Simulation summary

Q: What does r2SCAN with HSE06's opening give for SiO2(amorphous)/HfO2(largely crystalline) with a layer of 50% Ba–50% Nd mixed oxide (remark: a learned potential made the glass; 4f levels left out)?
A: The theoretical slab band gap is 4.844 eV.

Q: What does r2SCAN+rVV10 give for CoAl(110) on AlF3(01−12) (rhombohedral trifluoride structure)?
A: The interlayer distance at the interface is 1.97 Å.

Task: estimate the r2SCAN+rVV10 result for a TiN (100) [Fm-3m]/ZnWO4 (010) [P2/c] stack.
Answer: minimum atom–atom distance between film and substrate 2.19 Å and dipole potential step across the interface -1.14 eV

Q: What does r2SCAN+rVV10 give for Ibam SiS2(110) on P63mc CdSe(10-10)?
A: The interfacial work of separation is 0.15 J m-2, the minimum atom–atom distance between film and substrate is 3.23 Å and the dipole potential step across the interface is -0.22 eV.

Q: What does r2SCAN+rVV10 give for a Ga4GeO8 (001) [C2/m]/AlInAs2 (100) [P-4m2] [zincblende (110)] stack?
A: The interfacial work of separation is 1.29 J m-2, the minimum atom–atom distance between film and substrate is 1.74 Å and the dipole potential step across the interface is 0.32 eV.

Task: estimate the r2SCAN with HSE06 band edges result for MoIr3 on GaP(001) (remark: this method failed its lab check).
Answer: electron injection barrier 1.07 eV and hole injection barrier 1.16 eV

Task: estimate the r2SCAN+rVV10 with HSE06 band edges result for P42/mnm SnO2(101) on P-31m BaSb2O6(11-20).
Answer: VBM of the film relative to the substrate 1.14 eV and CBM of the film relative to the substrate -0.88 eV

Q: What does r2SCAN+rVV10 give for a Zr3GeO8 (001) [I-42m]/WSi2 (001) [I4/mmm] stack (remark: this method missed its lab check)?
A: The out-of-plane static εr of the film is 15.7.

Q: What does DFT-r2SCAN give for PtZr on amorphous HfO2 (remark: a learned potential made the glass)?
A: The work function of the separated electrode is 3.498 eV and the unrelaxed work of separation is 3.103 J m-2.

Q: What does r2SCAN+rVV10 give for Im-3m Ta(110) on P212121 Ag2SiO3(010) (remark: this method failed a lab check: work of separation)?
A: The interfacial work of separation is 3.63 J m-2.

Q: What does DFT-r2SCAN give for Mg0.8Si0.2O1.2 on top of Si (remark: a learned potential made the glass; this method failed its lab check)?
A: The insulator mass density ρ is 2.799 g/cm3 and the ε∞ of the gate dielectric is 2.654.

Task: estimate the r2SCAN+rVV10 result for a Hf2Si (101) [I4/mcm]/ZnP2 (001) [P43212] stack (remark: this method failed a lab check: work of separation).
Answer: interfacial work of separation 2.22 J m-2

Q: What does r2SCAN+rVV10 with HSE06 band edges give for monolayer PbI2 on Ta2Se (remark: this method failed a lab check: a barrier's change between two contacts, against spectra)?
A: The hole injection barrier is 2.929 eV.

Q: What does r2SCAN with HSE06 band edges give for the YSb/AlAs (110) interface (remark: this method failed a lab check: a barrier's change between two contacts on one III–V crystal; this method failed a lab check: a barrier's change between two nitrides or other such compounds on Si or Ge)?
A: The electron injection barrier is 0.84 eV and the hole injection barrier is 1.15 eV.

Task: estimate the r2SCAN+rVV10 result for a Si2N2O (010) [Cmc21]/Co (10-11) [P63/mmc] stack (remark: this method missed its lab check).
Answer: out-of-plane static εr of the film 6.14

Task: estimate the r2SCAN+rVV10 result for an YSi2 (001) [I41/amd]/InSb (110) [F-43m] stack (remark: this method failed a lab check: work of separation).
Answer: interfacial work of separation 0.91 J m-2

Q: What does r2SCAN with hybrid band edges give for amorphous Nb0.8Hf0.2O2.4 on GaN (remark: a learned potential made the glass)?
A: The VBM of the semiconductor relative to the insulator is 1.321 eV.

Task: estimate the HSE06 with r2SCAN's spin-orbit shift result for WSeTe on WSi2N4.
Answer: theoretical Eg(bottom layer) 2.730 eV and theoretical Eg(top layer) 1.493 eV

Q: What does DFT-r2SCAN give for the Ti3Ir/SiGe (110) interface?
A: The areal energy density of the interface is -0.03 J m-2.

Task: estimate the r2SCAN+rVV10 result for a Ti3B4 (001) [Immm]/Ta2Ni (110) [I4/mcm] stack.
Answer: interfacial work of separation 3.81 J m-2, minimum atom–atom distance between film and substrate 2.52 Å and contact potential difference Φ(film) − Φ(substrate) 0.03 eV

Q: What does DFT-r2SCAN give for the WGe2/AlN (0001) interface?
A: The areal energy density of the interface is 2.33 J m-2.

Q: What does r2SCAN+rVV10 give for a Rh (111) coating on Y2SiO5 (−111) (X2 oxyorthosilicate structure) (remark: this method failed a lab check: a work of adhesion's change between two substrates)?
A: The interfacial work of separation is 1.30 J m-2, the min(W_sep, 2γ_metal) is 1.30 J m-2 and the wetting angle is 121 deg.

Q: What does DFT-r2SCAN give for V3Ta on ZrO2 (remark: a learned potential made the glass; this method failed a lab check: effective work function on HfO₂)?
A: The effective workfunction Φ_eff is 3.943 eV.

Q: What does r2SCAN+rVV10 give for an In (101) coating on Ca-terminated CaSnO3 (010) (orthorhombic perovskite structure) (remark: this method failed its lab check)?
A: The interfacial work of separation is 0.77 J m-2, the min(W_sep, 2γ_metal) is 0.77 J m-2 and the wetting angle is 61 deg.

Task: estimate the DFT-r2SCAN result for AlTi on ZrO2 (remark: a learned potential made the glass).
Answer: work function of the separated electrode 3.744 eV and unrelaxed work of separation 2.911 J m-2

Task: estimate the r2SCAN with HSE06 band edges result for crystalline Mo3TiC4 on amorphous ZrO2 (remark: a learned potential made the glass; doubtful).
Answer: hole injection barrier 3.75 eV

Q: What does HSE06 with spin–orbit coupling give for a GaSb0.5625As0.4375/Ga0.8125Al0.1875Sb heterostructure grown on InAs0.5P0.5(001)?
A: The CBM of the second layer relative to the first layer is 0.523 eV, the VBM of the first layer relative to the second layer is -0.192 eV, the theoretical Eg(first layer) is 0.522 eV and the theoretical Eg(second layer) is 0.853 eV.

Q: What does r2SCAN+rVV10 give for I41/amd MoB(001) on Fm-3m RaF2(110) (remark: this method failed a lab check: work of separation)?
A: The interfacial work of separation is 0.44 J m-2.

Task: estimate the r2SCAN+rVV10 with HSE06 band edges result for Fd-3m LuIr2(100) on Pm-3m K3OI(100) (remark: this method failed a lab check: a barrier's change between two metals on one substrate).
Answer: electron injection barrier -0.02 eV and hole injection barrier 2.37 eV

Q: What does r2SCAN+rVV10 give for a CaF2 (111) [Fm-3m]/ZrSiO4 (100) [I41/amd] stack?
A: The interfacial work of separation is 1.21 J m-2, the minimum atom–atom distance between film and substrate is 2.03 Å and the dipole potential step across the interface is -0.80 eV.

Task: estimate the DFT-r2SCAN result for the HfPt3/6H-SiC (000-1) interface.
Answer: areal energy density of the interface 1.50 J m-2

Task: estimate the r2SCAN+rVV10 result for a BaS3 (100) [P-421m]/BiSe2 (10-1) [C2/m] stack.
Answer: interfacial work of separation 0.79 J m-2, minimum atom–atom distance between film and substrate 2.84 Å and dipole potential step across the interface -0.65 eV